Simulation summary

When Ba3CaSn2O9 (space group P-3m1) is calculated with PBEsol, the volume per atom is 15.1 Å^3/atom.
When Al3 As2 B2 P3 (space group R3m) is calculated with PET-MAD-S 1.6 (machine-learned potential), the K_0 is 95 GPa.